Calculated properties

Si(100)-(2×1), with one H on each dimer atom, band of the Si-H stretch of SiH bonded to three Si (4 modes per cell) at the reacting site before the step Si-H* + RuCp2 → Si-Ru(C5H5)* + CpH, 1.2 nm² cell
functional: r²SCAN+rVV10
harmonic wavenumber (intensity-weighted mean): 2157 cm-1
anharmonic wavenumber (Morse estimate): 2076 cm-1
harmonic wavenumber with D in place of H: 1552 cm-1

amorphous InGaZnO4, O atom (bonded to 3 In and 1 Ga at 2.01 to 2.44 Å), defect-free, melt-quenched sample 5
functional: r²SCAN with semicore states
remark: such values missed their lab check; a learned potential made the glass
quadrupole coupling C_Q of ¹⁷O: 1.84 MHz

Ce-doped β-Ga2O3 (C2/m, 2.5% of Ga sites substituted, 9.5×10²⁰ cm⁻³), uncharged dopants in a regular array, each next to 6 oxygen atoms, r2SCAN lattice as before doping, SOC ignored
functional: r2SCAN
remark: not checked against measurements; dopant states pin the Fermi level, so the carrier count is an estimate
dopant scattering potential for electrons (rms matrix element times cell volume, between states 0.67 Å⁻¹ apart and 1.19 eV from the band edge): 26 eV Å³

hydroxylated m-ZrO2(-111) with 4.5 bridging OH/nm², reaction O-H* + Hf(NMe2)4 → O-Hf(NMe2)3* + HNMe2 (Hf(NMe2)4 = tetrakis(dimethylamido)hafnium) at a full inhibitor layer of (dimethylamino)trimethylsilane (bound by SiMe3(NMe2) + H* → SiC3H9* + C2H7N; 3.0 per nm²), less one molecule per cell,, lateral cell area: 1.33 nm²
functional: HSE06-D3(BJ)//r²SCAN+rVV10
remark: not checked against measurements
transition-state energy (relative to the separated reactants): -0.57 eV
activation barrier (from the adsorbed state): 0.45 eV
shift of the transition-state energy by the inhibitor (inhibited less uninhibited surface, each at its best site): 2.13 eV
reaction energy (from the separated reactants to the adsorbed products): -1.32 eV
reaction energy (from the separated reactants to the separated products): -1.47 eV

anatase TiO2 with 2 Ca for Ti and 2 O vacancies in 8 formula units, lowest arrangement found, stress-free, space group P-1
functional: r²SCAN+rVV10
remark: not checked against measurements; the anatase cell is probably only metastable; the anatase cell is partly reconstructed
shortest lattice constant: 3.615 Å
middle lattice constant: 3.978 Å
longest lattice constant: 10.607 Å
volume per formula unit: 38.07 Å³
largest displacement from an ideal site: 1.30 Å

aqueous oxidation of the Si-Si bond of SiH(OSiH3)2-SiH3 (a cluster model of silicon's native oxide) by H2O2, 3 extra explicit H2O, [etchant] = 1 M, multistep oxidation pathway
functional: LC-ωPBE-D3(BJ)/SMD//B3LYP-D4
remark: this method missed its lab check; the change with temperature is unreliable
log10 of the Eyring rate per bond in s⁻¹ (80 °C, 1 mol/L of etchant): -7.9

TiO2 in the rutile structure with In on 2 of the Ti sites and H on 2 of the interstitial sites in 8 formula units, lowest arrangement found, stress-free, space group Ima2, the ideal rutile cell's axes a ≤ b
functional: LDA
remark: not checked against measurements; undoped rutile TiO2 comes out much too soft; includes local shifts around the defects
mean polar displacement of Ti along a: 0.046 Å
mean polar displacement of Ti along b: 0.046 Å
mean polar displacement of Ti along c: 0.000 Å
ionic polarization from formal charges: 8.7 μC/cm²

Zr2Si (I4/mcm), averaged over orientations, single crystal with fully diffuse surfaces
functional: RPBE + a Boltzmann size-effect model
remark: not checked against measurements; its bulk resistivity comes from a calculation that missed its lab check
thin-film resistivity at 295 K (5 nm thick): 49.2 μΩ cm
thin-film resistivity at 295 K (10 nm thick): 38.1 μΩ cm
thin-film resistivity at 295 K (20 nm thick): 32.2 μΩ cm
thin-film resistivity at 295 K (50 nm thick): 28.8 μΩ cm